Cl4Pb (space group C2/c), at p = 3 GPa / evGW@r2SCAN / calculated direct band gap: 3.751 eV